Calculated properties

With r2SCAN, we obtain for a Cr dopant on a Ni site (Cr<sub>Ni</sub>) in beta-nickel monoaluminide (doped with 12.5% chromium) a density of electronic states g(E) within roughly 0.4 eV on either side of the Fermi level of 0.403 states/eV per atom, a near-E<sub>F</sub> spin polarization of 7.58 %, a total spin magnetic moment of the cell of 3.424 μB and a maximum local spin moment of 2.958 μB. With PBEsol, we obtain for Sn substituting for Pb in Y2Au2Pb [P42/mnm] (1 in 8) a density of electronic states g(E) within roughly 0.4 eV on either side of the Fermi level of 0.487 states/eV per atom. With PBEsol, we obtain for Al<sub>4</sub>Ru<sub>5</sub>Mo [P4/mmm] a density of electronic states g(E) within roughly 0.4 eV on either side of the Fermi level of 0.693 states/eV per atom. With HSE06, we obtain for a 2D sheet of WZrPdSe<sub>6</sub> a density of electronic states g(E) within roughly 0.4 eV on either side of the Fermi level of 0.170 states/eV per atom. With r2SCAN+SOC, we obtain for a neutral C interstitial defect (C<sub>i</sub>) in Ti<sub>5</sub>NbSi<sub>6</sub> [Immm] (supercell size: 24 atoms) (remark: doubtful: the average over energy may be far from the value at the Fermi level itself, and can even change the other way) a density of electronic states g(E) within roughly 0.4 eV on either side of the Fermi level of 0.548 states/eV per atom. With MS-B86bl, we obtain for a neutral Pd vacancy (V<sub>Pd</sub>) in CuPd<sub>2</sub>Hf [P4/mmm] (supercell size: 32 atoms) a density of electronic states g(E) within roughly 0.4 eV on either side of the Fermi level of 0.337 states/eV per atom. Calculations on a neutral Al-on-Ta antisite (site 4 of 4) in Zr2Ta2AlC3 [P3m1] (48-atom cell) with r2SCAN yield a density of electronic states g(E) within roughly 0.4 eV on either side of the Fermi level of 0.353 states/eV per atom. Calculations on a Ta dopant on a Hf site (Ta<sub>Hf</sub>) in Ir<sub>9</sub>ZrHf<sub>2</sub> [P4/mmm] (substitution level 1/4) with HSE06 yield a density of electronic states g(E) within roughly 0.4 eV on either side of the Fermi level of 0.445 states/eV per atom. With PBEsol, we obtain for Ni<sub>5</sub>CoFe<sub>4</sub>Mn<sub>2</sub> [Pmm2] a density of electronic states g(E) within roughly 0.4 eV on either side of the Fermi level of 1.150 states/eV per atom, a near-E<sub>F</sub> spin polarization of 10.96 % and a maximum local spin moment of 2.532 μB. Calculations on Sn<sub>3</sub>La<sub>5</sub>Br [P6<sub>3</sub>/mcm] with r2SCAN+SOC yield a density of electronic states g(E) within roughly 0.4 eV on either side of the Fermi level of 0.769 states/eV per atom. Calculations on PtPd<sub>5</sub>Y<sub>2</sub>Si [Cm] with AM05 yield a density of electronic states g(E) within roughly 0.4 eV on either side of the Fermi level of 0.343 states/eV per atom. With r2SCAN, we obtain for an Au dopant on a Pt site (Au<sub>Pt</sub>) in Zn<sub>2</sub>PtBa<sub>2</sub> [C2/m] (substitution level 1/6) a density of electronic states g(E) within roughly 0.4 eV on either side of the Fermi level of 0.643 states/eV per atom.